DFT results

We ran r2SCAN on Ti4Mn3Co (space group Pmmm, No. 47) and found that its Curie point temperature is 918 K, its mean-field transition temperature T_MF is 1170 K, its Curie-Weiss temperature θ_CW is 1090 K, its width of the magnon spectrum is 684 meV, its spin-wave stiffness constant D is 1720 meV Å² and its A_ex is 20 pJ/m.

When Cr2VMoO6 (space group R3, No. 146) is calculated with r2SCAN, the Curie point temperature is 366 K and the mean-field transition temperature T_MF is 694 K.

We ran r2SCAN on Sr2CoScAsO3 (space group P4/nmm, No. 129) and found that its Curie point temperature is 32 K, its mean-field transition temperature T_MF is 45 K and its Curie-Weiss temperature θ_CW is 45 K. In experiments on Sr2CoScAsO3 (P4/nmm), the Curie temperature is 48 K (Sr2GaO3CuS type, polycrystal) and the Curie-Weiss temperature is 78 K (polycrystal, Curie-Weiss fit).

When BaSc(AsO4)2 (space group C2/m) is calculated with r2SCAN, the Curie point temperature is 91 K, the spin-wave stiffness constant D is 356 meV Å² and the A_ex is 0.76 pJ/m.

When RuPd7Pt4 (space group P-3m1, No. 164) is calculated with r2SCAN, the Curie point temperature is 182 K and the mean-field transition temperature T_MF is 255 K.

When LaNi3 (space group R-3m) is calculated with r2SCAN, the Curie point temperature is 34 K, the mean-field transition temperature T_MF is 44 K, the Curie-Weiss temperature θ_CW is 44 K, the width of the magnon spectrum is 257 meV, the spin-wave stiffness constant D is 432 meV Å² and the A_ex is 0.95 pJ/m.

We ran r2SCAN on La2Ni9Al (space group Cmmm, No. 65) and found that its Curie point temperature is 126 K, its mean-field transition temperature T_MF is 172 K and its Curie-Weiss temperature θ_CW is 172 K.

We ran r2SCAN on VFeCu (space group Cmcm) and found that its Curie point temperature is 1230 K, its mean-field transition temperature T_MF is 1730 K, its Curie-Weiss temperature θ_CW is -2280 K, its width of the magnon spectrum is 598 meV, its spin-wave stiffness constant D is 4800 meV Å² and its A_ex is 23 pJ/m.